Within rev-vdW-DF2, r-boron monosulfide (R-3m) is found to have a heat of formation of -0.52 eV atom⁻¹.

Within PET-OMat-S (machine-learned potential), ordered Zr<sub>0.25</sub>Ti<sub>0.75</sub>B (Pmm2) is found to have a heat of formation of -0.77 eV atom⁻¹.

ZrIn<sub>2</sub>ZnN<sub>4</sub> (I-4) was studied in PBEsol, where its heat of formation equals -0.42 eV atom⁻¹.

Zn<sub>2</sub>Rh<sub>2</sub>CaB (P4/mmm) was studied in vdW-DF-cx, where its heat of formation equals -0.48 eV atom⁻¹.

Within r2SCAN+D3(BJ)-ATM, lithium platinate (C2/m) is found to have a heat of formation of -1.53 eV atom⁻¹.

Within PBEsol, GaLiC (F-43m) (remark: doubtful: two programs disagree under PBEsol) is found to have a heat of formation of 0.11 eV atom⁻¹.

ScLiI<sub>4</sub> (P2/m) was studied in r2SCAN (remark: doubtful: it includes the strain energy of another functional's geometry), where its heat of formation equals -1.57 eV atom⁻¹.

Within LDA, Ni<sub>2</sub>MoTi<sub>3</sub> (P4/mmm) (remark: doubtful: it includes the strain energy of another functional's geometry) is found to have a heat of formation of -0.30 eV atom⁻¹.